First-principles data

Formula & Space group & Functional & Result \\
\hline
Ba2FeO3Br & P4/nmm, tetragonal & r²SCAN+U+rVV10 & V_zz(Fe) 1.11 ×10²¹ V/m²; asymmetry parameter of the electric field gradient at Fe 0.01; V_zz(Br) 4.47 ×10²¹ V/m²; asymmetry parameter of the electric field gradient at Br 0.00; magnitude of the Br quadrupole coupling constant 33.4 MHz; highest-frequency Br NQR line 16.7 MHz \\
Lu3Ni7B2 & P6_3/mmc, hexagonal & r2SCAN meta-GGA & plasma energy 2.94 eV; Fermi velocity v_F (rms) 2.96 ×10⁵ m/s; ρλ 18.3 ×10⁻¹⁶ Ω m²; smallest principal plasma frequency 2.42 eV; highest plasma frequency ω_p in any direction 3.78 eV; ρ_0λ along the best axis 12.4 ×10⁻¹⁶ Ω m² \\
ZnAlMoO4 & Cmcm, orthorhombic & r²SCAN+U shifted to the HSE06 gap & refractive index for 589 nm light polarised parallel to the a-axis 2.01; RI at 589 nm (along b) 2.06; refractive index along the c axis at 589 nm 2.09 \\
FrOCN & Ima2 & HSE06 hybrid DFT & calculated VBM–CBM gap 5.46 eV \\